Within DFT (r2SCAN), TiTa$_2$B$_2$(100) surface in No. 127 is found to have a WF of 4.01 eV.
LaPd$_2$Ga$_3$(11$\bar{2}$0) surface in No. 191 was studied in DFT (r2SCAN), where its WF equals 4.01 eV.
BaGaN(111) surface in No. 63 was studied in DFT (r2SCAN), where its WF equals 2.74 eV.
EuI$_3$(021) surface in No. 63 was studied in r2SCAN+rVV10, where its WF equals 6.49 eV.
ThRu$_2$Ge$_2$(103) surface in No. 139 was studied in DFT (r2SCAN), where its WF equals 4.09 eV.
Within DFT (PBEsol), Hf$_2$N(211) surface in No. 136 is found to have a WF of 3.41 eV.
Ba$_3$InN(101) surface in No. 127 was studied in DFT (r2SCAN), where its WF equals 2.25 eV.
Within DFT (r2SCAN), a HoNi2Al5(121) slab in No. 71 (nonmagnetic calculation) is found to have a WF of 4.28 eV.
Within DFT (r2SCAN), V$_2$Ru$_3$Be(103) surface in No. 123 is found to have a WF of 4.78 eV.
Hf$_2$AlSi$_2$(100) surface in No. 127 was studied in DFT (r2SCAN), where its WF equals 4.30 eV.
Within r2SCAN+rVV10, Sr$_4$Nb$_3$O$_{10}$(001) surface in No. 139 is found to have a WF of 2.30 eV.
SnIr$_2$O$_6$(11$\bar{2}$2) surface in No. 162 was studied in r2SCAN+rVV10, where its WF equals 5.45 eV.
When TaSi2 (P6222) is measured, the work function is 4.71 eV (298 K). Within DFT (r2SCAN), the (11-22) surface of C40 TaSi2 in P6422 is found to have a WF of 4.56 eV.
Within DFT (r2SCAN), the (001) surface of Ta3W4 in I4/mmm is found to have a WF of 4.16 eV.
Within DFT (r2SCAN), the (103) surface of Fe2Pt3Al in P4/mmm is found to have a WF of 4.86 eV.
NiTe(0001) surface in No. 166 (no spin) was studied in r2SCAN+rVV10, where its WF equals 4.69 eV.